Calculated properties

Q: What does r2SCAN+D3(BJ) give for ZnPSe₂S (space group P1̄, triclinic) (remark: without LO-TO splitting)?
A: The highest-frequency Γ mode without LO–TO splitting is 553 cm⁻¹.